Formula  Case  Functional  Remark  Result
β-Si3N4(0001) with 6.0 NH2 and 6.0 NH per nm²  etch step (*N)2(*NH)Si(SH) + HF(g) → (*N)2(*NH)SiF + H2S(g) (HF replacing SH), 1.50 nm² cell  r2SCAN+rVV10  this method missed its lab check on barriers  energy barrier from the adsorbed reactants to the transition state 2.06 eV
a-SiO2 with a free-OH surface coverage of 1.4 groups/nm²  etch step (*O)3Si(OH) + H2O(g) → (*O)2Si(OH)2 + *OH (H2O breaking the Si-O back bond, with a neighbouring group of the surface as the proton's relay), at the Si that starts bonded to O at 1.62, O at 1.64, O at 1.64 and O at 1.66 Å, whose 1.64 Å bond breaks, 1.45 nm² cell  rev-vdW-DF2//r2SCAN+rVV10  r2SCAN+rVV10 missed its lab check on barriers; a higher saddle may lie on the way; one patch of a glass that a learned potential made; one site of one small amorphous model; other bonds change too; the barrier may be largely the molecule's release from another site; the surface is metastable, as it has a lower form  energy barrier from the adsorbed reactants to the transition state 2.09 eV; transition-state energy relative to the separated reactants 1.12 eV; ΔE‡_rev 1.92 eV
TiSi2O6 in the amorphous state  reaction Ti-O + NH3 → Ti-NH2 + H-O of one molecule with one Ti-O bond, at one 1.79 Å bond picked as typical, with the attacked Ti bonded to 5 O, and the leaving O to 2 Ti at an angle of 120° to the bond  PBE0-D3(BJ) on r2SCAN+rVV10 geometries  barely checked against measurements; a learned potential made the glass; other bonds change too; probably about 0.2 eV too low, to judge by coupled cluster on molecules; the search is unsure in glasses with a metal; the attacked bond doesn't fully break; a higher saddle may lie on the way  E_act with respect to the molecule's most favorable state next to the bond 1.58 eV
Ge(111), with one H on each top Ge atom  etch step (*Ge)SiI3 + HCl(g) → *GeH + SiI3Cl(g) (HCl breaking the last Si-Ge back bond), 1.25 nm² cell  HSE06-D3(BJ)//r2SCAN+rVV10 with a ωB97M-V cluster correction  r2SCAN+rVV10 missed its lab check on barriers  energy barrier from the adsorbed reactants to the transition state 2.38 eV; transition-state energy relative to the separated reactants 2.15 eV; reverse barrier from the adsorbed products 2.62 eV; overall barrier height (greatest energy of any state above any preceding one, desorption steps included) 2.38 eV
Si0.5Ge0.5(100)-(2×1), with one H on each dimer atom  etch step (*GeH)(*Si)2Si(OH) + H2O(g) → (*Si)2Si(OH)2 + *GeH2 (H2O breaking the Si-Ge dimer bond), at the Si that starts bonded to O at 1.66, Si at 2.35, Si at 2.36 and Ge at 2.47 Å, whose 2.47 Å bond breaks, 1.22 nm² cell  HSE06-D3(BJ)//r2SCAN+rVV10  r2SCAN+rVV10 missed its lab check on barriers; one random arrangement of the alloy  energy barrier from the adsorbed reactants to the transition state 1.23 eV
(2×1) dimer reconstruction of silicon (100) bearing one chemisorbed hydrogen atom on each dimer atom  reaction Si-H* + Sn(iPr)(NMe2)3 → Si-Sn(iPr)(NMe2)2* + HNMe2 (ligand exchange on a hydrogen-ended surface), 1.18 nm² cell  r2SCAN+rVV10  not checked against measurements  E_a (from the adsorbed state) 0.34 eV; transition-state energy relative to the separated reactants -0.33 eV; reverse barrier from the adsorbed products 0.30 eV
otherwise adsorbate-free InP(110) surface  reaction Cl* + H* → HCl(g) (recombinative desorption) at two bonded surface atoms (In-Cl and P-H), 1.47 nm² cell  rev-vdW-DF2//r2SCAN+rVV10  r2SCAN+rVV10 missed its lab check on barriers  forward activation energy 1.28 eV; reverse barrier from the adsorbed products 0.20 eV; overall kinetic barrier for reaction and desorption (largest cumulative climb between any state and a later one) 1.36 eV
hydroxylated α-phase Al2O3(0001) at 15.3 bridging OH per nm²  reaction O-H* + Ti(OEt)4 → O-Ti(OEt)3* + EtOH (first ligand exchange), 1.37 nm² cell  r2SCAN+rVV10  this method missed its lab check on barriers  E_a (from the adsorbed state) 0.42 eV; transition-state energy relative to the separated reactants -1.23 eV; reverse barrier from the adsorbed products 0.63 eV; overall kinetic barrier (largest E_later − E_earlier over all pairs of states, counting desorption) 0.94 eV